Computed values

Ti4CON2 (space group P2/m)
functional: DFT-r2SCAN
small-sphere absorption in water over the 400–700 nm range: 32 μm²/μm³
small-sphere absorption in water over the 700–1350 nm range: 4.2 μm²/μm³